First-principles data

formula & symmetry & case & theory & remark & result \\
\hline
an N vacancy with added F near the interface of SiO2 on the polar faces of GaN & - & 5.9 Å into the GaN from interface 2, the N face, (000-1), of GaN against SiO2 & HISS & one site in one model; a metastable level in HSE06; the same calculation in HSE06 missed its lab check & Et − Ev (+2/+1), GaN 3.42 eV; Et − Ev (+1/0), GaN 2.95 eV \\
β-gallia & C2/m, no. 12 & N-for-O substitution complexed with the H interstitial (N_O–H_i), on the O site with 3 Ga neighbours at a mean 1.91 Å, net spin 1 μB at charge +3 and 0 μB at charge +2, in a metastable form at charge +2 & HISS & the pair isn't bound at some charges; the host also self-traps holes; such values missed their lab check & classical (Franck-Condon) emission energy for radiative hole capture at charge +2 0.58 eV; vertical photoionisation energy for hole release from charge state +3 4.18 eV \\